Computed values

* amorphous In-Ga mixed oxide with a molar In-to-Ga ratio of 1:2, In atom (bonded to 6 O; to 5 O without the defect; 3.68 Å from the defect) at an O vacancy (charge 0; the missing O was bonded to 1 In and 2 Ga; nearest metals Ga at 1.5 Å, In at 1.9 Å, Ga at 2.4 Å, In at 3.2 Å and Ga at 3.6 Å): r2SCAN (remark: such values missed their lab check, which had only other elements; a learned potential made the glass) ¹¹⁵In NQCC (C_Q) 259 MHz, EFG asymmetry parameter η 0.63